Computed values

At the PBEsol level, ZnSnN₂ in #166 (remark: doubtful: the cell is unstable against strain in DFT) shows a VRH shear modulus G of 44.70 GPa, a Hill-averaged Young's modulus of 124.2 GPa, a C11 of 374.8 GPa, a C12 of 122.6 GPa, a C13 of 87.17 GPa and a C33 of 337.9 GPa.